DFT results

r²SCAN+rVV10 run on Cs4Te2Se3S (space group P21/m) finished: mass density = 4.69 g/cm3, formation energy ΔE_cp relative to the most competing phases = 19 meV/atom, atomisation energy per atom = 2.95 eV/atom
r2SCAN run on dicopper antimonide (space group #139) finished: mass density = 8.55 g/cm3, formation energy ΔE_cp relative to the most competing phases = 33 meV/atom, atomisation energy per atom = 3.41 eV/atom, DOS at the Fermi level = 0.34 per eV per atom [observed: Cu2Sb (cuprostibite, P4/nmm): density 8.42 g/cm³ (calculated from cell, natural mineral, X-ray)]
r²SCAN+rVV10 run on Li2Be2SiAs (space group P4mm) finished: mass density = 2.68 g/cm3, formation energy ΔE_cp relative to the most competing phases = 126 meV/atom, atomisation energy per atom = 3.44 eV/atom, DOS at the Fermi level = 0.11 per eV per atom
r²SCAN+rVV10 run on ordered Sc₀.₅Al₀.₅N (space group #156) finished: mass density = 3.70 g/cm3, formation energy ΔE_cp relative to the most competing phases = 220 meV/atom, atomisation energy per atom = 6.14 eV/atom
PBEsol run on Be₂C₆N₆Os (space group #71) finished: mass density = 2.16 g/cm3
optB86b-vdW run on TlF (space group P213) finished: mass density = 8.66 g/cm3, formation energy ΔE_cp relative to the most competing phases = 19 meV/atom [observed: TlF (Pbcm): density 8.23 g/cm³ (277 K)]
r²SCAN+D4 run on Cl₂S₂Se₂ (space group #15) finished: mass density = 2.75 g/cm3, formation energy ΔE_cp relative to the most competing phases = 101 meV/atom
PBEsol run on NaOs3O9 (space group P-3m1) finished: mass density = 7.68 g/cm3, DOS at the Fermi level = 0.41 per eV per atom
r2SCAN run on Hg₂Rh (space group #225) finished: mass density = 13.10 g/cm3, formation energy ΔE_cp relative to the most competing phases = 244 meV/atom, atomisation energy per atom = 1.94 eV/atom, DOS at the Fermi level = 0.45 per eV per atom
r²SCAN+rVV10 run on CsIn2AsS2 (space group P-4m2) finished: mass density = 4.78 g/cm3, formation energy ΔE_cp relative to the most competing phases = 56 meV/atom, atomisation energy per atom = 3.42 eV/atom
r²SCAN+D4 run on MoO3 (space group P21) finished: mass density = 4.38 g/cm3 [observed: MoO3 (Pnma): density 4.7 g/cm³ (given as relative density)]
r2SCAN run on CuGaTi (space group #194) finished: mass density = 6.99 g/cm3, formation energy ΔE_cp relative to the most competing phases = -27 meV/atom, atomisation energy per atom = 4.19 eV/atom, DOS at the Fermi level = 0.61 per eV per atom
r²SCAN+rVV10 run on sodium beryllium borate fluoride (space group #167) finished: mass density = 2.70 g/cm3, formation energy ΔE_cp relative to the most competing phases = 18 meV/atom, atomisation energy per atom = 5.84 eV/atom
r2SCAN run on RbLuF4 (space group P4/mbm) finished: mass density = 4.91 g/cm3, atomisation energy per atom = 5.29 eV/atom
r²SCAN+rVV10 run on AgBrTe₄Zn₄ (space group #8) finished: mass density = 5.61 g/cm3, formation energy ΔE_cp relative to the most competing phases = 41 meV/atom, atomisation energy per atom = 2.64 eV/atom
r2SCAN run on HfN₂Ra (space group #129) finished: mass density = 9.58 g/cm3, formation energy ΔE_cp relative to the most competing phases = -124 meV/atom, atomisation energy per atom = 5.81 eV/atom
r²SCAN+rVV10 run on BrOTl (space group #166) finished: mass density = 8.15 g/cm3, formation energy ΔE_cp relative to the most competing phases = 24 meV/atom
r²SCAN+rVV10 run on CdSn₅Te₆ (space group #160) finished: mass density = 6.21 g/cm3, formation energy ΔE_cp relative to the most competing phases = 18 meV/atom, atomisation energy per atom = 3.11 eV/atom
r2SCAN run on AlNaSSe (space group #33) finished: mass density = 2.70 g/cm3, formation energy ΔE_cp relative to the most competing phases = 5 meV/atom, atomisation energy per atom = 3.86 eV/atom
r2SCAN run on palladium monohydride (space group #221) finished: mass density = 9.16 g/cm3, atomisation energy per atom = 3.21 eV/atom, DOS at the Fermi level = 0.474 per eV per atom [observed: PdH (Fm-3m): cohesive energy 3.29 eV per atom]
PBEsol run on CaYB3C2 (space group Amm2) finished: mass density = 3.68 g/cm3, DOS at the Fermi level = 0.27 per eV per atom
r²SCAN+rVV10 run on CdLuMg (space group #187) finished: mass density = 7.37 g/cm3, atomisation energy per atom = 2.76 eV/atom, DOS at the Fermi level = 0.661 per eV per atom
r2SCAN run on Au₂Ti (space group #139) finished: mass density = 14.50 g/cm3, formation energy ΔE_cp relative to the most competing phases = -61 meV/atom, atomisation energy per atom = 4.33 eV/atom, DOS at the Fermi level = 0.41 per eV per atom
r²SCAN+rVV10 run on Bi₂IrRhZr₂ (space group #115) finished: mass density = 11.33 g/cm3, formation energy ΔE_cp relative to the most competing phases = 0 meV/atom, atomisation energy per atom = 5.89 eV/atom